Simulation summary

Within GGA-PBE, the (100) surface of TaNiAl2 (I-4m2) (5.6 Å film) is found to have a work function Φ of 4.32 eV.

a (010)-oriented GeSi2N4 surface (P21/m, no. 11) (7.4 Å thin film) was studied in GGA-PBE, where its ionization potential equals 5.82 eV.

Within GGA-PBE, Hf4Te3SO20 (Pm, no. 6) is found to have an electron effective mass of 0.89 m_e.

Within r2SCAN meta-GGA, the Ga_{Al} defect (next to 6 Al, 6 Ni and 1 Pt) in Al4Ni3Pt (R3, no. 146) (doped with 25% gallium) (remark: doubtful) is found to have a DOS near EF (about ±0.4 eV) of 0.251 states/eV per atom.

Within r2SCAN+D3(BJ), W substituting for Ta (site 1 of 2) in Ta2NbP3 (C2) (1 in 10) is found to have a DOS near EF (about ±0.4 eV) of 0.182 states/eV per atom.

a (11-20)-oriented titanium surface (P6/mmm, no. 191) (9.0 Å thin film) was studied in GGA-PBE, where its DOS near EF (about ±0.2 eV) equals 1.519 states/eV per atom.

a (11-20)-oriented HfAlN2F surface (P-6m2, no. 187) (8.3 Å thin film) was studied in PBE0@PBE, where its computed Eg equals 2.34 eV.

Within r2SCAN+SOC, a (11-20)-oriented anti-CdI2-type disilver fluoride surface (6.1 Å thin film) is found to have a work function Φ of 4.66 eV.

Within PET-OMat-S (machine-learned potential), a (010)-oriented Hf2CN surface (C2/m, no. 12) (4.9 Å thin film) is found to have a surface energy of 3.20 J/m2.

The neutral V_{S} defect in TaSTe (I-4m2, no. 119) (supercell of 24 atoms) was studied in r2SCAN meta-GGA (remark: doubtful), where its DOS near EF (about ±0.4 eV) equals 0.611 states/eV per atom.

MoTiTe4 (P-6m2, no. 187) (at a (0001) biaxial strain of +1.5%) was studied in rev-vdW-DF2, where its DOS near EF (about ±0.4 eV) equals 0.399 states/eV per atom.

a (100)-oriented AlAgCo4Ti2 surface (Cmmm, no. 65) (9.1 Å thin film) was studied in GGA-PBE, where its work function Φ equals 4.18 eV.

Within GGA-PBEsol, a (100) surface slab of ruthenium monophosphide (roughly 8 Å in thickness, outermost P sites occupied by As) is found to have a work function Φ of 4.68 eV.

a (11-20)-oriented Sn2CuAu surface (P-3m1, no. 164) (4.2 Å thin film) was studied in PBEsol+D3 (remark: doubtful: it includes the strain energy of another functional's geometry), where its surface energy equals 1.26 J/m2.

Within GGA-PBE, the neutral V_{Nb} defect in InNbScC (P63mc, no. 186) (supercell of 32 atoms) is found to have a mean outward NN displacement Δr around the defect of 0.103 Å and a largest atomic shift in the host crystal of 0.121 Å.

a (11-20)-oriented alpha-lithium gallium oxide surface (R-3m, no. 166) (4.4 Å thin film) was studied in WC, where its ionization potential equals 5.47 eV.